Simulation summary

HSE06 hybrid DFT gives a Zn interstitial defect (Zn<sub>i</sub>) in zinc-blende SiGe (an ordered alloy, charge +1, spin 1/2, about Td symmetry, nucleus: Zn with 4 Si at 2.50 Å and 6 Ge at 2.83 Å, part of the defect and with the most spin) (remark: the isotropic part lacks core polarization) an isotropic part of the zinc-67 hyperfine coupling of 798 MHz and a ⁶⁷Zn anisotropic hyperfine constant b (A∥ = a + 2b) of 0.00 MHz.
DD-PBE0 on HSE06 geometries gives a Ca–Zn defect pair (Ca<sub>Al</sub>–Zn<sub>Al</sub>) in wurtzite AlN in P6<sub>3</sub>mc, hexagonal (charge 0, spin 1, about C1 symmetry, nucleus: Zn with 4 N at 1.98 to 2.04 Å, part of the defect, 3.96 Å from the atom with the most spin) (remark: the isotropic part lacks core polarization) an isotropic part of the zinc-67 hyperfine coupling of -14.1 MHz and a ⁶⁷Zn anisotropic hyperfine constant b (A∥ = a + 2b) of 2.04 MHz.
r2SCAN on HSE06 geometries gives Mn replacing Zn (Mn<sub>Zn</sub>) in wurtzite ZnO in P6<sub>3</sub>mc, hexagonal (charge 0, spin 5/2, about C3v symmetry, nucleus: Zn with 4 O at 1.97 to 1.98 Å, 3.23 Å from the atom with the most spin, mean of 9 alike) (remark: the isotropic part lacks core polarization) an isotropic part of the zinc-67 hyperfine coupling of 0.96 MHz and a ⁶⁷Zn anisotropic hyperfine constant b (A∥ = a + 2b) of 0.14 MHz.
HSE06 hybrid DFT predicts that Zn replacing Y (Zn<sub>Y</sub>) in cubic Y<sub>2</sub>O<sub>3</sub> (charge +2, spin 3/2, on the Y site with 6 O at a mean 2.28 Å, about C3 symmetry, nucleus: Zn with 3 O at 1.94 Å, part of the defect, 2.91 Å from the atom with the most spin) (remark: a lower, rearranged state exists; the ground state is unsure; the isotropic part lacks core polarization) has an isotropic part of the zinc-67 hyperfine coupling of -5.81 MHz and a ⁶⁷Zn anisotropic hyperfine constant b (A∥ = a + 2b) of 0.11 MHz.